Simulation summary

We ran r2SCAN meta-GGA on dizirconium carbide (Zr2C) (R-3m) and found that its density ρ is 6.21 g/cc, its formation energy ΔEcp relative to the most competing phases is 25 meV/atom, its cohesive energy (E_coh) is 7.05 eV atom⁻¹ and its D(EF) is 0.53 per eV per atom.